Simulation summary

With r²SCAN+rVV10//rev-vdW-DF2, we obtain for SiCl4 adsorbed on the Rh (211) facet (remark: the same calculation in rev-vdW-DF2 missed its lab check; the slab's lower magnetic state isn't used) an E_ads (negative if bound) of -1.10 eV and a formation energy w.r.t. HCl(g) + SiH4(g) + H2(g) of -4.42 eV.